{"compound": "TiC", "space_group": "Fm-3m", "system": "interstitial Cd", "method": "r2SCAN", "remark": "not checked against measurements; it pushes an atom of C off its site", "solution energy (against bulk Cd) [eV]": 8.57}
{"compound": "PtAl2", "space_group": "Fm-3m", "system": "interstitial N, most stable site, N taken from N2 gas", "method": "r2SCAN+rVV10 on rescaled r2SCAN geometries", "remark": "not checked against measurements; the lowest interstitial has a host atom off its site, which may take a high barrier to reach; in the undisturbed crystal it would dissolve less, bind to vacancies much more strongly and perhaps move faster", "solution energy (without zero-point energy) [eV]": 0.16, "solution energy (with zero-point energy from r2SCAN) [eV]": 0.16}
{"compound": "trigonal Ta₂C", "space_group": "P-3m1", "system": "bound Cl–vacancy pair, with the vacancy on the C site,, chlorine absorbed from gaseous Cl₂ at a site bordered by 6 Ta, counting the cost of creating the vacancy by moving one C to its elemental phase", "method": "PBEsol on rescaled r2SCAN geometries", "remark": "not checked against measurements", "solution energy (without zero-point energy) [eV]": 3.88, "solution energy (with zero-point energy from r2SCAN) [eV]": 3.93}
{"compound": "TiSi", "space_group": "Pnma", "system": "interstitial S, most stable site, S next to 4 Ti and 4 Si, S taken from H2S with release of H2", "method": "PBEsol on rescaled r2SCAN geometries", "remark": "not checked against measurements", "solution energy (without zero-point energy) [eV]": 2.73, "solution energy (with zero-point energy from r2SCAN) [eV]": 2.66}
{"compound": "nickel interstitial in amorphous Zr₂Al₂O₇", "system": "charge state q = 0, lowest-energy site per supercell, averaged over supercells", "method": "r2SCAN", "remark": "not checked against measurements; a learned potential made the glass; charge or spin leaves the guest in some cells", "solution energy (against bulk Ni) [eV]": 2.18, "solution energy (against a free Ni atom) [eV]": -2.41}
{"compound": "orthorhombic MoN", "space_group": "Pnma", "system": "interstitial Au (Auᵢ)", "method": "optB86b-vdW on r2SCAN geometries", "remark": "not checked against measurements; the perfect host can distort, which makes this less sure; it pushes an atom of N off its site", "solution energy (against bulk Au) [eV]": 9.00}
{"compound": "tantalum interstitial in amorphous Si₃N₄", "system": "net charge +1, Fermi energy at midgap, cell average over ground-state sites", "method": "DD-PBE0 on r2SCAN geometries", "remark": "not checked against measurements; a learned potential made the glass; the guest binds to a flaw of the glass in some cells", "solution energy (against a free Ta atom) [eV]": -6.39}
{"compound": "hexagonal TaSi₂", "space_group": "P6₂22", "system": "substitutional La impurity at the Si site (La_Si), chemical potentials bounded by the elemental phases or spontaneous vacancy formation, competing compounds not considered", "method": "RPBE on r2SCAN geometries", "remark": "not checked against measurements", "solution energy (Ta-rich, La from bulk La) [eV]": 4.20, "solution energy (Si-rich, La from bulk La) [eV]": 4.87}
{"compound": "a-MgAl₂O₄", "system": "one triplet O2 molecule, lowest-energy interstitial site of one cell, centre 2.6 Å from the nearest pristine host atom, shortest contact with the host O···Mg 2.45 Å", "method": "r2SCAN+rVV10", "remark": "not checked against measurements; a learned potential made the glass; the search can miss sites where the gas takes an electron or reacts", "solution energy (from the free gas, negative if bound) [eV]": 0.34, "zero-point correction to the solution energy [eV]": 0.04}
{"compound": "an extra Tl atom in porous organosilicate glass (SiCOH) with two methyl groups to three Si", "system": "charge 0, mean over cells' lowest sites", "method": "HSE06 on r2SCAN geometries", "remark": "not checked against measurements; the glass is a bond-switching model", "solution energy (against a free Tl atom) [eV]": -0.20}
{"compound": "cubic Al₃Sc", "space_group": "Pm-3m", "system": "interstitial Br (Brᵢ), ground-state configuration, Br kicks out Al and occupies its site, 9 Al + 4 Sc neighbours, host Al off lattice sites, Br supplied by HBr with H₂ evolved", "method": "PBEsol on rescaled r2SCAN geometries", "remark": "not checked against measurements", "solution energy (without zero-point energy) [eV]": 4.61, "solution energy (with zero-point energy from r2SCAN) [eV]": 4.60}
{"compound": "cubic RuSi", "space_group": "Pm-3m", "system": "substitutional Co impurity at the Ru site (Co_Ru), chemical potentials bounded by the elemental phases or spontaneous vacancy formation, competing compounds not considered", "method": "r2SCAN", "remark": "not checked against measurements; a structure wasn't relaxed in its final electronic state", "solution energy (Ru-rich, Co from bulk Co) [eV]": 0.10, "solution energy (Si-rich, Co from bulk Co) [eV]": -0.17}
{"compound": "tetragonal RuO₂", "space_group": "P4₂/mnm", "system": "bound C–vacancy pair, with the vacancy on the O site,, 3-fold Ru-coordinated C, relative to the defect-free host, chemical potentials of diamond and pure O", "method": "r2SCAN+rVV10 on rescaled r2SCAN geometries", "remark": "not checked against measurements; run without spin, though r2SCAN would give the crystal moments", "solution energy (without zero-point energy) [eV]": 4.05}
{"compound": "hexagonal Ti₃SiC₂", "space_group": "P6₃/mmc", "system": "interstitial Fe (Feᵢ)", "method": "RPBE on r2SCAN geometries", "remark": "not checked against measurements", "solution energy (against bulk Fe) [eV]": 0.91}
{"compound": "hexagonal NbSi₂", "space_group": "P6₂22", "system": "substitutional Bi impurity at the Nb site (Bi_Nb)", "method": "RPBE on r2SCAN geometries", "remark": "not checked against measurements", "solution energy (against bulk Bi and bulk Nb) [eV]": 6.19}
{"compound": "orthorhombic ZrSi₂", "space_group": "Cmcm", "system": "substitutional Ge impurity at the Zr site (Ge_Zr)", "method": "r2SCAN", "remark": "not checked against measurements", "solution energy (against bulk Ge and bulk Zr) [eV]": 4.65}
{"compound": "tetragonal Ta₄N₅", "space_group": "I4/m", "system": "substitutional Cd impurity at the Ta site (Cd_Ta), chemical potentials bounded by the elemental phases or spontaneous vacancy formation, competing compounds not considered", "method": "r2SCAN", "remark": "not checked against measurements", "solution energy (Ta-rich, Cd from bulk Cd) [eV]": 4.47, "solution energy (N-rich, Cd from bulk Cd) [eV]": 2.51}
{"compound": "tetragonal CuAl₂", "space_group": "I4/mcm", "system": "substitutional Cd impurity at the Cu site (Cd_Cu)", "method": "RPBE on r2SCAN geometries", "remark": "not checked against measurements", "solution energy (against bulk Cd and bulk Cu) [eV]": 1.65}
{"compound": "tetragonal IrO₂", "space_group": "P4₂/mnm", "system": "substitutional Pd impurity at the Ir site (Pd_Ir), chemical potentials bounded by the elemental phases or spontaneous vacancy formation, competing compounds not considered", "method": "r2SCAN", "remark": "not checked against measurements", "solution energy (Ir-rich, Pd from bulk Pd) [eV]": 1.48, "solution energy (O-rich, Pd from bulk Pd) [eV]": -1.37}
{"compound": "titanium interstitial in amorphous Al₃O₃N", "system": "charge state q = 0, lowest-energy site per supercell, averaged over supercells", "method": "DD-PBE0 on r2SCAN geometries", "remark": "not checked against measurements; a learned potential made the glass", "solution energy (against a free Ti atom) [eV]": -2.47}
{"compound": "cubic NbC", "space_group": "Fm-3m", "system": "substitutional Na impurity at the Nb site (Na_Nb)", "method": "PBEsol on r2SCAN geometries", "remark": "not checked against measurements; the ideal crystal is unstable in this method", "solution energy (against bulk Na and bulk Nb) [eV]": 4.07}
{"compound": "Mo", "space_group": "Im-3m", "system": "La on Mo's site", "method": "optB86b-vdW on r2SCAN geometries", "remark": "not checked against measurements", "solution energy (against bulk La) [eV]": 2.75}
{"compound": "an extra Ir atom in amorphous sp²-bonded BN", "system": "charge -1, Fermi level at mid-gap, mean over cells' lowest sites", "method": "r2SCAN", "remark": "not checked against measurements; the glass is a bond-switching model; the glass settled further in some cells", "solution energy (against bulk Ir) [eV]": 2.30, "solution energy (against a free Ir atom) [eV]": -4.81}
{"compound": "WC", "space_group": "P-6m2", "system": "interstitial Ge", "method": "optB86b-vdW on r2SCAN geometries", "remark": "not checked against measurements; it pushes an atom of C off its site", "solution energy (against bulk Ge) [eV]": 8.80}